Simulation summary

## Pr2Ir3Al9 [Cmcm]
DFT-r2SCAN results
bulk modulus: 134 GPa

## Mg3Te2S [Cc]
r2SCAN+rVV10 results
bulk modulus: 45 GPa

## triclinic Ti2Fe4O9 [P1]
r2SCAN+U results
bulk modulus: 191 GPa

## C14 Be2W [P63/mmc]
DFT-r2SCAN results
bulk modulus: 227 GPa

## orthorhombic BeCdS2 [Pna21]
r2SCAN+rVV10 results
bulk modulus: 79 GPa

## Mn6Sn2CN [P4/mmm]
DFT-r2SCAN results
bulk modulus: 99 GPa

## tetragonal CuTh2C2 [I4/mmm]
DFT-r2SCAN results
bulk modulus: 126 GPa

## CuSi2P3 [Cc]
r2SCAN+rVV10 results
bulk modulus: 108 GPa